DFT results

Calculations on MnFeB2 (Pmc21) with PBEsol+DMFT at 600 K with a fixed double counting, paramagnetic yield a DMFT gap in the paramagnetic phase of 0.0 eV, a DFT+DMFT mass enhancement factor of 2.97, a Sommerfeld constant per formula unit calculated within DMFT of 41.2 mJ/(mol K²), a maximum instantaneous local moment along a single axis (DMFT) of 2.35 μB and a long-time local moment from DMFT of 1.46 μB.
With PBEsol+DMFT at 600 K with a fixed double counting, paramagnetic, we obtain for CoCu₈ (#139) a DMFT gap in the paramagnetic phase of 0.0 eV, a DFT+DMFT mass enhancement factor of 2.62, a Sommerfeld constant per formula unit calculated within DMFT of 38.5 mJ/(mol K²), a maximum instantaneous local moment along a single axis (DMFT) of 1.64 μB and a maximum single-axis long-lived local moment of the paramagnetic phase from DMFT of 1.15 μB.